tetragonal Co2NiCu (space group I-4m2), (100) facet, slab thickness = 5.3 Å by DFT-HSE06 → calculated band gap 0.00 eV
orthorhombic NiAl2 (space group Immm), (100) facet, slab thickness = 4.7 Å by vdW-DF-cx → calculated band gap 0.00 eV
tetragonal Ru4Ir4Ni (space group I4/mmm), (100) facet, slab thickness = 8.0 Å by DFT-HSE06 → calculated band gap 0.00 eV
orthorhombic BaCaZnP2 (space group Cmc21), (100) facet, slab thickness = 8.3 Å by HSE12s+SOC → calculated band gap 1.40 eV